At the HSEsol level, a (11-20)-oriented AlHSiSr surface [P3m1] (8.4-Å-thick slab) (remark: doubtful: it includes the strain energy of another functional's geometry) shows a γ_surf of 1.06 J/m2.

According to MS0, Cr2Rh [Fd-3m] has a N(E) within ~0.4 eV of EF of 0.743 states/eV per atom.